DFT results

CoAu5In2 (Pm)
functional: PET-OMat-S (machine-learned potential)
volume: 18.0 Å³ per atom

Cs6KNaS4 (I-42m)
functional: WC
volume: 39.3 Å³ per atom

Co2NiCu2 (R-3m, No. 166)
functional: r²SCAN
volume: 11.0 Å³ per atom

La2Pd2PAsO2 (P4mm, No. 99)
functional: r²SCAN
volume: 18.3 Å³ per atom

FrNa2P (Pmmn, No. 59)
functional: mBEEF
volume: 32.0 Å³ per atom

Pd2Ni3 (Pm, No. 6)
functional: GGA-PBEsol
volume: 12.2 Å³ per atom

HfTeHBr (R3m, No. 160)
functional: optPBE-vdW
volume: 21.7 Å³ per atom

Pt8CuAg3 (P-4m2)
functional: MACE-MPA-0 (machine-learned potential)
volume: 17.1 Å³ per atom